Simulation summary

| crystal | symmetry | system | functional | calculated largest eigenvalue gap in the neighborhood of the Fermi level [eV] | calculated gap between the highest occupied and lowest unoccupied levels [eV] | total magnetic moment per cell [μ_B] | largest on-site spin moment [μ_B] |
|---|---|---|---|---|---|---|---|
| CsHPtF6 | C2 | neutral F interstitial, 36-atom cell | DFT-HSE06 | 3.285 | 0.101 | 1 | 0.392 |